Computed values

chlorine-terminated Si(001)-2×1 surface, reaction SiH4(g) + Cl* → H* + SiH3Cl(g) (exchange with a surface group; the two bonds swap partners) at a surface Si atom, periodic surface cell, 2.36 nm² by r²SCAN+rVV10 => length of the newly formed H-Si bond in the product 1.49 Å